First-principles data

cubic hafnium dioxide
functional: DFT-LDA
remark: doubtful: it includes the strain energy of another functional's geometry
relative energy vs. the Pca21 polymorph: 39.21 meV per atom